DFT results

| formula | case | method | remark | bulk-referenced ionization potential (average of the two surfaces) [eV] |
|---|---|---|---|---|
| free-standing (011) slab of monoclinic (P21/c) ZrO₂ with 8 cation layers | biaxial strain ε = +3%, bare surfaces | HSE06 on r2SCAN+rVV10 geometries | this method missed its lab check; the k-mesh can miss a band edge | 6.85 |
| a free-standing (010) film of 6 cation layers cut from polar orthorhombic (Pca21) Hf0.5Zr0.5O2 | polar axis c, Hf and Zr in alternate planes, 2×1 cell, bare | r2SCAN+rVV10 | the same calculation in HSE06 missed its lab check; the k-mesh can miss a band edge | 8.39 |
| free-standing (111) slab of monoclinic (P21/c) HfO₂ with 5 cation layers | 2 O per face in a 49 Å² surface unit cell, each replaced with 2 F | one-shot HSE06 on r2SCAN+rVV10 orbitals and geometries | this method missed its lab check; the k-mesh can miss a band edge | 9.28 |